[r2SCAN] DyMgCoNi3 [No. 160], species: N2: negative of the reaction energy for N2 uptake = 6.71 eV per molecule, first-step N2 uptake by mass = 1.0 %